{"compound": "PdPt2LaSi2", "space_group": "C2/m, no. 12", "system": "Al-on-Pt substitution, substitution level 1/8", "method": "optB88-vdW", "remark": "doubtful: it includes the strain energy of another functional's geometry", "substitution energy [eV]": 1.33}
{"compound": "IrSr2Ge", "space_group": "Amm2, no. 38", "system": "neutral Ir interstitial, pure-element reservoirs, 32-atom supercell", "method": "GGA-PBEsol", "formation energy [eV]": 1.29}